Calculated properties

| Crystal | Space group | Method | Calculated VBM–CBM gap [eV] |
|---|---|---|---|
| SrCu₃Hf₄O₁₂ | Im-3, No. 204 | r2SCAN | 1.61 |